DFT results

compound  space group  functional  electrons per atom (filled shells, N 2p)  band centre from the valence band top (filled shells, N 2p) [eV]
C₃H₃N₃O₂  P2₁/c  r²SCAN+rVV10  3.0  -5.27